Simulation summary

YCs3As2 (space group Ibam, #72), (010) surface plane; r²SCAN; ionization energy: 1.6 eV
Pt5MoSi (space group P4/mmm, #123), (111) surface plane; r²SCAN; surface energy: 1.8 J/m2
Ti8N5 (space group P-4m2, #115); r²SCAN; volume: 12 Å³/atom
VP2O7 (space group I212121, #24); r²SCAN; bulk modulus: 50 GPa